Simulation summary

## GaIn$_2$Na$_3$O$_6$ (C2/m), in the Ag$_3$In$_2$GaO$_6$ lattice
SevenNet-l3i5 (machine-learned potential) results
lowest zone-center optical phonon frequency (negative if imaginary): -145.3 cm⁻¹

## Hf2Ti3NbN6 (P-6m2)
PET-OMAD-S (machine-learned potential) results
lowest zone-center optical phonon frequency (negative if imaginary): 67.43 cm⁻¹

## AlB4N5 (Imm2)
PET-OMat-S+D3(BJ) (machine-learned potential) results
lowest zone-center optical phonon frequency (negative if imaginary): 286.0 cm⁻¹
mean κ$_{lat}$ (T = 300 K): 168.6 W/(m·K)
average lattice thermal conductivity of the isotopically pure crystal at 300 K: 190.1 W/(m·K)

## In$_2$OTi$_6$ (P-3m1)
PBEsol results
lowest zone-center optical phonon frequency (negative if imaginary): 71.55 cm⁻¹